{"formula": "TiCu", "sg": "#129", "case": "biaxially strained by -4.5% in the (001) plane", "xc": "EAM (force field)", "lowest optical phonon at the zone centre (negative if imaginary) [cm⁻¹]": 163.2}
{"formula": "YSc3In3N7", "sg": "#107", "xc": "PET-OMat-S (machine-learned potential)", "lowest optical phonon at the zone centre (negative if imaginary) [cm⁻¹]": 73.34}
{"formula": "NaBiSSe", "sg": "#109", "xc": "DFT (PBE)", "remark": "doubtful", "lowest optical phonon at the zone centre (negative if imaginary) [cm⁻¹]": -96.78}
{"formula": "NiZnSn2", "sg": "P-3m1", "case": "-2% biaxial strain in the (0001) plane", "xc": "DFT (LDA)", "lowest optical phonon at the zone centre (negative if imaginary) [cm⁻¹]": 146.2}
{"formula": "SrSnTi2O6", "sg": "P4mm", "xc": "DFT (r2SCAN)", "lowest optical phonon at the zone centre (negative if imaginary) [cm⁻¹]": -113.5}
{"formula": "LaInBi", "sg": "#109", "xc": "SevenNet-0 (machine-learned potential)", "remark": "doubtful: it relaxed to a cell whose proportions differ from the given one's by over 8%", "lowest optical phonon at the zone centre (negative if imaginary) [cm⁻¹]": -25.68}
{"formula": "vacancy-ordered double perovskite Cs2PdI6", "xc": "PET-MAD-S 1.6+D3(BJ) (machine-learned potential)", "lowest optical phonon at the zone centre (negative if imaginary) [cm⁻¹]": 35.79}
{"formula": "hexagonal perovskite caesium magnesium chloride", "case": "biaxially strained by -1.2% in the (0001) plane", "xc": "DFT (PBE)", "lowest optical phonon at the zone centre (negative if imaginary) [cm⁻¹]": 31.51, "mean electronic relative permittivity": 2.665}
{"formula": "HfTa3Si2Ge2", "sg": "#6", "xc": "PET-MAD-S 1.6 (machine-learned potential)", "lowest optical phonon at the zone centre (negative if imaginary) [cm⁻¹]": 98.56}
{"formula": "dhcp La", "sg": "P63/mmc", "xc": "DFT (PBEsol)", "lowest optical phonon at the zone centre (negative if imaginary) [cm⁻¹]": 31.44}
{"formula": "hafnium zirconate", "sg": "#115", "xc": "DFT (PBEsol)", "lowest optical phonon at the zone centre (negative if imaginary) [cm⁻¹]": 110.4}
{"formula": "wurtzite InAs", "sg": "P63mc", "case": "+0.75% shear strain between [1-100] and [11-20]", "xc": "GFN1-xTB (tight binding)", "lowest optical phonon at the zone centre (negative if imaginary) [cm⁻¹]": 13.90}
{"formula": "AlGaMgO4", "sg": "#160", "case": "at p = 6 GPa", "xc": "DFT (PBEsol)", "lowest optical phonon at the zone centre (negative if imaginary) [cm⁻¹]": 129.4, "mean electronic relative permittivity": 3.467, "long-wavelength refractive index (mean over directions)": 1.862, "birefringence (extraordinary less ordinary index)": -0.003}
{"formula": "CdHgSSe", "sg": "P3m1", "xc": "Stillinger-Weber (force field)", "lowest optical phonon at the zone centre (negative if imaginary) [cm⁻¹]": 64.86}
{"formula": "Bi2SSeTe", "sg": "#160", "xc": "PET-MAD-S 1.6+D3(BJ) (machine-learned potential)", "lowest optical phonon at the zone centre (negative if imaginary) [cm⁻¹]": 38.19}
{"formula": "1T-HfS2", "sg": "P-3m1", "case": "-1% uniaxial strain along [11-20]", "xc": "PET-OMat-S+D3(BJ) (machine-learned potential)", "lowest optical phonon at the zone centre (negative if imaginary) [cm⁻¹]": 139.7}
{"formula": "zirconium(III) nitride", "sg": "#194", "xc": "MACE-MPA-0 (machine-learned potential)", "lowest optical phonon at the zone centre (negative if imaginary) [cm⁻¹]": 115.6}
{"formula": "Sc2GaN3", "sg": "#71", "case": "ε = +3.6% along [100], all other strain components zero", "xc": "PET-OMat-S (machine-learned potential)", "lowest optical phonon at the zone centre (negative if imaginary) [cm⁻¹]": 57.49}
{"formula": "InScO3", "sg": "#167", "xc": "DFT (PBE)", "lowest optical phonon at the zone centre (negative if imaginary) [cm⁻¹]": -143.5}
{"formula": "TiHfCN", "sg": "#123", "case": "biaxially strained by +2% in the (001) plane", "xc": "DFT (PBE)", "lowest optical phonon at the zone centre (negative if imaginary) [cm⁻¹]": 192.7}
{"formula": "trigonal Te", "sg": "P3121", "case": "+1.5% biaxial strain in the (0001) plane", "xc": "PET-OMat-S+D3(BJ) (machine-learned potential)", "lowest optical phonon at the zone centre (negative if imaginary) [cm⁻¹]": 81.58}
{"formula": "LiCuCl2", "sg": "#123", "xc": "optB88-vdW", "lowest optical phonon at the zone centre (negative if imaginary) [cm⁻¹]": 44.99}
{"formula": "TaNbP2", "sg": "#5", "xc": "PET-OMat-S+D3(BJ) (machine-learned potential)", "lowest optical phonon at the zone centre (negative if imaginary) [cm⁻¹]": 115.1}
{"formula": "magnesium metagermanate", "sg": "#99", "xc": "MACE-MPA-0+D3(BJ) (machine-learned potential)", "lowest optical phonon at the zone centre (negative if imaginary) [cm⁻¹]": -73.40}
{"formula": "Ge3Sn3N8", "sg": "#174", "xc": "PET-OMat-S (machine-learned potential)", "lowest optical phonon at the zone centre (negative if imaginary) [cm⁻¹]": -148.2}
{"formula": "BaVO2S", "sg": "#123", "xc": "CHGNet 0.3.0 (machine-learned potential)", "lowest optical phonon at the zone centre (negative if imaginary) [cm⁻¹]": -470.4}
{"formula": "Hg2STe", "sg": "#156", "case": "constrained to the Cd2STe lattice", "xc": "DFT (LDA)", "lowest optical phonon at the zone centre (negative if imaginary) [cm⁻¹]": 11.09}
{"formula": "Pt2Al3", "sg": "P-3m1", "xc": "CHGNet 0.3.0 (machine-learned potential)", "lowest optical phonon at the zone centre (negative if imaginary) [cm⁻¹]": 69.21}
{"formula": "TiWSn6", "sg": "C2/m", "xc": "PET-OMat-S (machine-learned potential)", "lowest optical phonon at the zone centre (negative if imaginary) [cm⁻¹]": -124.5}
{"formula": "CaPd2As2", "sg": "#139", "case": "-4.5% equibiaxial strain in (001), other strain components zero", "xc": "DFT (PBEsol)", "lowest optical phonon at the zone centre (negative if imaginary) [cm⁻¹]": 79.00}
{"formula": "rock salt scandium monobismuthide", "case": "+0.5% uniaxial strain parallel to [111]", "xc": "DFT (PBEsol)", "lowest optical phonon at the zone centre (negative if imaginary) [cm⁻¹]": 196.1}
{"formula": "cubic strontium titanium trioxide", "case": "+1% uniaxial strain parallel to [111]", "xc": "SevenNet-l3i5 (machine-learned potential)", "lowest optical phonon at the zone centre (negative if imaginary) [cm⁻¹]": -141.1}